Calculated properties

Compound	System	Method	Remark	log10 of the ratio of the uptake rate on Cu(111) to that on SiOCH at 250 °C	log10 of the ratio of the uptake rate on Cu(111) to that on SiOCH at 350 °C
Cu(111) (bare) versus SiOCH, represented by methylated amorphous SiO2 with 2.8 Si–CH3 and 1.4 OH per nm²	initial uptake of RuO4 after the inhibitor 1-hexyne (100 Pa; a full layer wherever it stays), 10 Pa precursor partial pressure	transition-state theory on r2SCAN+rVV10 (no better than guessing on published processes)	this method missed its lab check on sticking probabilities; first steps on ideal surfaces, not a film's selectivity; one patch of a glass that a learned potential made; the slab may have a lower form; this approach missed its lab check on selectivity; uptake on Cu(111) is rough; uptake on SiOCH may be too low	7.0	6.0